{"formula": "LaIrH6", "sg": "R-3m", "case": "+2.4% (11-20) biaxial strain, out-of-plane dimension fixed", "xc": "r2SCAN", "strain energy per atom [meV per atom]": 5.636, "average in-plane stress (tensile positive) [GPa]": 3.809}
{"formula": "ordered Mg0.5Zn0.5O", "sg": "Pmn21", "case": "+1.6% (001) biaxial strain, out-of-plane dimension fixed", "xc": "LDA", "strain energy per atom [meV per atom]": 5.351, "average in-plane stress (tensile positive) [GPa]": 4.665}
{"formula": "ordered Mg0.75Zn0.25O", "sg": "Pmm2", "case": "ε_biax = +3% in the (001) plane", "xc": "PET-OMat-S (machine-learned potential)", "strain energy per atom [meV per atom]": 10.35, "average in-plane stress (tensile positive) [GPa]": 4.673}
{"formula": "NiAs-type IrSb", "case": "+1.2% [1-100] uniaxial strain", "xc": "MACE-MPA-0 (machine-learned potential)", "strain energy per atom [meV per atom]": 1.441, "σ_uniaxial (tensile > 0) [GPa]": 1.950}
{"formula": "SrSb2SnO6", "sg": "R3", "case": "+3% uniaxial strain along [0001]", "xc": "r2SCAN", "remark": "doubtful", "strain energy per atom [meV per atom]": 2.859, "σ_uniaxial (tensile > 0) [GPa]": 1.704}
{"formula": "In2NP", "sg": "P3m1", "case": "-1.5% biaxial strain in the (0001) plane", "xc": "SevenNet-0+D3(BJ) (machine-learned potential)", "strain energy per atom [meV per atom]": 3.577, "average in-plane stress (tensile positive) [GPa]": -1.916}
{"formula": "Ga2Al3O8", "sg": "C2/m", "case": "ε_biax = -1% in the (010) plane", "xc": "SevenNet-0 (machine-learned potential)", "strain energy per atom [meV per atom]": 1.918, "average in-plane stress (tensile positive) [GPa]": -3.053}
{"formula": "In2Ga2AlAs5", "sg": "I-4m2", "case": "+1.6% biaxial strain in the (001) plane, other dimensions held", "xc": "PET-OMat-S (machine-learned potential)", "strain energy per atom [meV per atom]": 5.012, "average in-plane stress (tensile positive) [GPa]": 1.864}
{"formula": "HgTe", "sg": "F-43m", "case": "-3% biaxial strain in the (001) plane", "xc": "HSE06", "strain energy per atom [meV per atom]": 8.655, "average in-plane stress (tensile positive) [GPa]": -1.356}
{"formula": "MgCN2", "sg": "R-3m", "case": "+1% uniaxial strain along [0001]", "xc": "LDA", "strain energy per atom [meV per atom]": 1.213, "σ_uniaxial (tensile > 0) [GPa]": 3.705}
{"formula": "In2O3", "sg": "R-3", "case": "+0.75% shear deformation between [11-20] and [1-100]", "xc": "PBEsol", "strain energy per atom [meV per atom]": 0.173, "τ [GPa]": 0.548}
{"formula": "Mg4TeSe3", "sg": "Pm-3m", "case": "-2% biaxial strain in the (111) plane", "xc": "mBEEF", "strain energy per atom [meV per atom]": 8.031, "average in-plane stress (tensile positive) [GPa]": -2.958}